First-principles data

r²SCAN run on SrAgCu (No. 187), (11-20) surface plane, 8.9 Å film (remark: doubtful) finished: work function = 3.2 eV
PBEsol run on Fe3CoNi (No. 99), (110) surface plane, 6.9 Å film finished: density of states within about 0.2 eV of the Fermi level = 1.167 states/eV per atom, spin polarisation near the Fermi level = -53.69 %, largest spin moment on one atom = 2.942 μB
r²SCAN run on CsAg2Br3 (No. 63), chlorine substituting for bromine (4-fold site), 1 in 12 finished: calculated widest gap near the Fermi level = 2.635 eV, calculated gap between filled and empty levels = 2.635 eV
SevenNet-l3i5 (machine-learned potential) run on Zr2NbSi2 (No. 127) finished: formation energy = -0.8 eV/atom
HSEsol run on Ni6Ge2Si (P-62m), Pt substituting for Ni (13-fold site), 1 in 18 finished: density of states within about 0.4 eV of the Fermi level = 0.209 states/eV per atom
LDA run on BeZnSeTe (Pmm2), neutral Be-on-Te antisite, 32-atom cell, from the pure elements (remark: doubtful: it includes the strain energy of another functional's geometry) finished: formation energy = 4.5 eV
HSE06 run on Ta3B2 (No. 127) (remark: doubtful: it includes the strain energy of another functional's geometry) finished: formation energy = -0.8 eV/atom
HSE06 run on B2 barium monotelluride, bromine substituting for tellurium, 1 in 16 finished: calculated widest gap near the Fermi level = 1.464 eV, calculated gap between filled and empty levels = 0.000 eV
PBEsol run on Ti2Ta5 (No. 139), (100) surface plane, 8.2 Å film finished: density of states within about 0.2 eV of the Fermi level = 1.222 states/eV per atom
optB88-vdW run on Mg3Y3PtCuAl (No. 143), neutral aluminum antisite on the magnesium site, 27-atom cell finished: density of states within about 0.4 eV of the Fermi level = 0.648 states/eV per atom
LDA run on GaSnTe (No. 166), freestanding sheet, 1 layer finished: formation energy = -0.1 eV/atom
r²SCAN run on YRhPO (P4/nmm) finished: lattice constant a = 3.932 Å, lattice constant c = 8.042 Å, density = 6.377 g/cm³, mean distance to the nearest neighbour = 2.290 Å, shortest distance between two atoms = 2.244 Å
r²SCAN+SOC run on Mg2Au3Ag4 (No. 12), neutral magnesium self-interstitial, 36-atom cell, from the pure elements (remark: doubtful: it includes the strain energy of another functional's geometry) finished: formation energy = 1.7 eV
MACE-MPA-0 (machine-learned potential) run on NiPdGe2 (Pmn21) finished: energy of mixing from NiGe and PdGe in the Pnma structure = 39.57 meV/atom
HISS run on cubic indium monophosphide (No. 216), erbium substituting for indium, 1 in 16 finished: calculated gap between filled and empty levels = 2.036 eV, net spin moment of the cell = 3 μB, largest spin moment on one atom = 3.014 μB
r²SCAN run on ordered Zr0.5Ti0.5I2.5Br0.5 (No. 8) (remark: doubtful: the k-mesh, or the interpolation on it, may be too coarse) finished: largest spin moment on one atom = 0.832 μB